crystal & space group & case & functional & density of states within about 0.2 eV of the Fermi level [states/eV per atom] \\
\hline
CoNiAs(110) surface & F-43m & slab thickness = 5.7 Å & HSE03 & 0.377 \\